hydrogen interstitial (H_i) in a-InGaZnO₄ quenched at a rate of 3 K/ps, average over sites by DFT-HSE06 (remark: a learned potential made the glass; not checked against measurements; only 11 of 32 sites gave a value; in r2SCAN it would probably ionise first at some sites; a larger cell would probably lower r2SCAN's barrier at most sites) → easiest single-hop barrier for conversion of metal-bound hydrogen to hydroxyl, charge state -1 1.16 eV